{"formula": "KCaBrCl4", "sg": "Pnma", "xc": "HSEsol", "formation energy [eV atom⁻¹]": -1.71}
{"formula": "TiWSi4", "sg": "P6_422, No. 181", "xc": "r2SCAN meta-GGA", "formation energy [eV atom⁻¹]": -0.42}
{"formula": "GaAlSi2Se2", "sg": "P-3m1, No. 164", "xc": "r2SCAN+D4", "formation energy [eV atom⁻¹]": -0.51}
{"formula": "AcRh3O6", "sg": "C2/m, No. 12", "xc": "r2SCAN meta-GGA", "compression modulus [GPa]": 138}